{"compound": "(010) Ag2 Bi2 S3 Se1 surface", "space_group": "Imm2", "method": "r²SCAN+rVV10", "remark": "the crystal distorts in a learned potential", "semilocal electron affinity [eV]": 4.16, "semilocal ionisation energy [eV]": 4.35}